| formula | case | theory | remark | Δz(Si(CH3)2, t = 7.45 fs) [Å] | Δz(Si(CH3)2, t = 15.94 fs) [Å] | Δz(Si(CH3)2, t = 24.02 fs) [Å] | Δz(Si(CH3)2, t = 35.1 fs) [Å] | Δz(Si(CH3)2, t = 46.32 fs) [Å] | Δz(Si(CH3)2, t = 57.96 fs) [Å] |
|---|---|---|---|---|---|---|---|---|---|
| amorphous SiO2 with 4.1 Si-CH3 per nm² | recoil ejection of Si(CH3)2 from the surface, individual trajectory after a 15.83 eV surface-normal kick toward the vacuum on Si(CH3)2 as a whole, linked to the slab by 2 Si–O bonds, its Si located 2.64 Å below the uppermost atom, 1.45 nm² cell at 0 K | r2SCAN molecular dynamics | a learned potential made the glass | 0.530 | 1.06 | 1.51 | 2.04 | 2.54 | 3.01 |